HSE06 gives FrAg3S2 [P-3m1] a calculated energy gap of 2.91 eV.